Task: estimate the transition-state theory on ωB97M-V//r2SCAN+rVV10 result for the reaction Ru(dmbd)(CO)3 → Ru(dmbd)(CO)2* + CO (Ru(dmbd)(CO)3 = tricarbonyl(2,3-dimethylbutadiene)ruthenium) on amorphous HfO2 with 6.7 F per nm² (1.19 nm² cell, gas at 10 Pa) (remark: not checked against measurements; one patch of a glass that a learned potential made; the slab has a lower form).
Answer: Arrhenius activation energy of desorption of the gaseous product (250 °C) 0.40 eV and log10 of the rate constant of desorption of the gaseous product in s⁻¹ (250 °C) 11.9